Computed values

compound; symmetry; case; theory; remark; result
amorphous Al2O3 with 7.2 OH per nm²; -; "reaction O-H* + Ru(tmm)(CO)3 → O-Ru(CO)3(tmm·H)* (Ru(tmm)(CO)3 = tricarbonyl(trimethylenemethane)ruthenium) at a full inhibitor layer of aniline (bound by aniline + OH* → C6H6N* + H2O; 4.5 per nm²), 1.11 nm² cell, gas at 10 Pa"; transition-state theory on ωB97M-V//r2SCAN+rVV10; "not checked against measurements; from a constrained structure, not a true saddle; one patch of a glass that a learned potential made; the slab has a lower form; with estimated vibrations"; log10 of the first-order rate constant for reaction of the adsorbed species, in s⁻¹, at 250 °C -70.3
the gas-phase dissociative electron attachment e⁻ + GaCl3(OMe2) → GaCl2(OMe2) + Cl⁻; -; -; r2SCAN-D4//ωB97X-D3(BJ); not checked against measurements; reaction threshold energy from thermochemistry at 0 K 0.79 eV
gaseous ZnMeBr⁻; -; doublet, anion of: bromo(methyl)zinc; ωB97X-D3(BJ); -; "zero-point vibrational energy (ZPVE) 0.944 eV; smallest harmonic wavenumber 33 cm-1; highest harmonic frequency 3111 cm-1"
β-Ga2O3; C2/m; Mg on Ga's site, charge 0, spin 1/2, on the Ga site with 6 O at a mean 2.00 Å, about C1 symmetry, nucleus: O with 3 Ga at 1.84 to 1.96 Å, 3.05 Å from the atom with the most spin; hybrid DFT (HSE06); -; "Fermi contact hyperfine coupling a_iso of ¹⁷O -3.78 MHz; ¹⁷O anisotropic hfi parameter (A∥ − a)/2 -3.89 MHz; ¹⁷O nuclear quadrupole coupling e²Qq/h 4.73 MHz; EFG asymmetry (Vxx − Vyy)/Vzz 0.45; integrated spin magnetization in the atom's Voronoi volume 0.020 electrons; local s-channel spin population (PAW-sphere projection) 0.001 electrons"
formation of [Co(C2H8N2)(H2O)4]²⁺ from [Co(H2O)6]²⁺ and C2H8N2 with release of 2 H2O in aqueous solution; -; ligand, in any protonation state: ethylenediamine; r2SCAN-D4/SMD//B3LYP-D4 with 12 explicit outer waters; "the same calculation in ωB97M-V/SMD missed its lab check; the method's mean absolute error on like measurements is 1.9 log units; a structure keeps a stray imaginary mode"; log10 of the association constant at 25 °C 10.0
(-111)-oriented monoclinic HfO2 after surface hydroxylation (2.3 × 10¹⁴ terminal and 2.3 × 10¹⁴ bridging OH groups/cm²); -; "surface Hf atom (bonded to 6 O, and to N of the adsorbate; 1.5 Å below the adsorbate-free surface's top heavy atom) beside the adsorbed product of the step O-H* + O-Hf(NMe2)3* → (O)2Hf(NMe2)2* + HNMe2 (earlier: Hf(NMe2)4 binds at O-H and loses NMe2 as HNMe2), θ = 0.76 nm⁻²"; r2SCAN+rVV10; the product may have lower forms; "shortest Hf–O bond 2.09 angstrom; max. Hf-O bond distance 2.20 angstrom; bond length between surface Hf and adsorbate N 2.32 angstrom"
ionizing electron–PtO(OH)2 collision producing PtO(OH) + OH⁺ + 2e in the gas phase; -; -; ωB97M-V//ωB97X-D3(BJ); not checked against measurements; reaction threshold energy from thermochemistry at 0 K 15.16 eV
dissociation of adsorbed CCHCH2CHCCHCH2CO into adsorbed CCHCH2CHCCCH2CO and H on Ir(111); -; -; rev-vdW-DF2; this method missed its lab check; activation energy from the adsorbed reactant 0.63 eV
gas-phase oxidative addition CuCp + H2 → CuH2Cp; -; -; ωB97X-D3(BJ); "a species has a lower, rearranged form; a species is a high-lying triplet, not what would really form"; "H–H distance of the broken bond in the product 2.43 angstrom; MBO(H···H) in the product, broken bond 0.00; distance between the newly bonded Cu and H atoms in the product 1.56 angstrom; product Mayer bond order for the newly created Cu–H bond 0.75; charge on the copper centre in the product by Hirshfeld partitioning 0.35 e"
wurtzite beryllia; -; Li_Be; r2SCAN with HSE06 band edges + a polaron self-interaction correction; this method missed its lab check on levels; "zero-phonon line (ZPL) for electron capture at q = 0 7.71 eV; structural relaxation energy after a defect of charge 0 captures an electron 1.35 eV; mean energy of the phonons coupled to electron capture by a center of charge 0 107 meV; lower bound on the electron–phonon coupling strength (Huang–Rhys S) for electron capture at defect charge 0 12.6; classical electron capture barrier for charge state 0 7.53 eV; 300 K emission peak width (FWHM) for capture of a CBM electron by the 0 charge state 0.91 eV"
P21/c monoclinic phase of Hf0.5Zr0.5O2 with Ga dopants at 18.8% of cation sites and charge-neutralizing O vacancies at 4.69% of sites; -; 0 GPa, Hf13Zr13Ga6O61 quasirandom supercell, single configuration; DFT (LDA); not checked against measurements; ΔE relative to the polar Pca2_1 phase -67.4 meV per formula unit
GaMe3 adsorbed on hydroxylated wurtzite ZnO(0001), with 5.6 bridging OH per nm²; -; molecular adsorbate, areal density 0.92 nm⁻²; r2SCAN+rVV10; "the slab has an unscreened polarization field; at best metastable, as a reacted form is lower in r2SCAN+rVV10; a bond of the surface opens"; "shortest bond from adsorbate Ga to surface O 1.95 angstrom; largest adsorption-induced change in Ga-C bond length 0.065 angstrom; largest adsorption-induced change in C-H bond length 0.013 angstrom"
wurtzite GaN with Zn on 16.7% of the cation sites and Nb on 8.33% of the cation sites; -; stress-free, one quasi-random Ga36Zn8Nb4N48 cell, uniform polarization reversal through the layered hexagonal structure; DFT (r2SCAN); not checked against measurements; "ferroelectric switching barrier 374.9 meV per formula unit; energy of the switched state relative to the initial state, with the dopant sites unchanged 1.8 meV per formula unit; spontaneous polarisation along c, taken as half the switched charge 130.8 μC cm⁻²"
the gas-phase dissociative ionization e⁻ + GaHMe → GaH + CH3⁺ + 2 e⁻; -; -; PBE0-D3(BJ)//ωB97X-D3(BJ); not checked against measurements; reaction threshold energy from thermochemistry at 0 K 11.51 eV
gaseous ZrEt3; -; name: triethylzirconium; ωB97M-V//ωB97X-D3(BJ); not checked against measurements; AEA 0.47 eV
Ga-Zn-O in the amorphous phase (Ga:Zn at. ratio 5:1); -; "Ga atom (bonded to 5 O and 1 H; to 4 O without the defect; 1.81 Å from the defect) at interstitial H (charge -1; as H on metal; nearest metals Ga at 1.5 Å, Ga at 1.8 Å, Ga at 3.0 Å, Ga at 3.1 Å and Ga at 3.2 Å)"; LAK on r2SCAN geometries; "such values missed their lab check; a learned potential made the glass; usually not the lowest form at this charge"; ⁷¹Ga QCC (C_Q) -10.8 MHz